Calculated properties

crystal, symmetry, method, remark, maximum zone-center phonon frequency (no LO-TO splitting) [cm-1]
Ni₅Sc₄Zr, P4/mmm, GGA-PBEsol, without LO-TO splitting, 263
Ga6Te5Se, Cm, MACE-MPA-0+D3(BJ) (machine-learned potential), without LO-TO splitting, 256
Al₄As₄InSb, R3m, PET-OMAD-S+D3(BJ) (machine-learned potential), without LO-TO splitting, 375
AuInTe₃Zr, P2₁/m, GGA-PBEsol, without LO-TO splitting, 213
AuMg₄Pd₃, R-3m, PET-OMAD-S (machine-learned potential), without LO-TO splitting, 287
Bi₂ClS₄Sc, C2/m, GGA-PBEsol, doubtful: it relaxed to a cell whose proportions differ from the given one's by over 8%; without LO-TO splitting, 303
ordered Sr₀.₃₇₅Ca₀.₆₂₅, R-3m, GGA-PBEsol, without LO-TO splitting, 154
Sr2CaGa2Ge2, Immm, GGA-PBEsol, without LO-TO splitting, 273
RbCo3O6, C2/m, GGA-PBEsol, without LO-TO splitting, 586
FeSc₅, C2/m, MACE-MPA-0 (machine-learned potential), without LO-TO splitting, 238
BaO₆PtRu, P312, MACE-MPA-0 (machine-learned potential), without LO-TO splitting, 578
BaSr₄Zn, P4/mmm, GGA-PBEsol, without LO-TO splitting, 112
Fe₉Ge, C2/m, GGA-PBEsol, without LO-TO splitting, 315
Al₃Cu₃Ni, R3m, EAM (force field), doubtful: it relaxed to a cell whose proportions differ from the given one's by over 8%; without LO-TO splitting, 281
Co₅FeNi₁₂, Cmmm, MEAM (force field), without LO-TO splitting, 318
Al₂AsIn₂Sb₃, P1, PET-OMAD-S+D3(BJ) (machine-learned potential), without LO-TO splitting, 327
F₆PdSr, R-3m, SevenNet-l3i5 (machine-learned potential), without LO-TO splitting, 581
V₉W, P2₁/m, MACE-MPA-0 (machine-learned potential), without LO-TO splitting, 276
ordered Ga₀.₄Al₀.₆N, C2/m, PET-OMat-S (machine-learned potential), without LO-TO splitting, 646
CGaMnMo, P-3m1, GGA-PBEsol, without LO-TO splitting, 684
ordered PbS₀.₆Se₀.₄, C2/m, GGA-PBEsol, without LO-TO splitting, 203
TiVMoCo, F-43m, GGA-PBEsol, without LO-TO splitting, 269
Au₃La₃Mg₂Sn, Amm2, GGA-PBEsol, without LO-TO splitting, 251
Mg6Rh2Pd, P-3m1, PET-OMAD-S (machine-learned potential), without LO-TO splitting, 331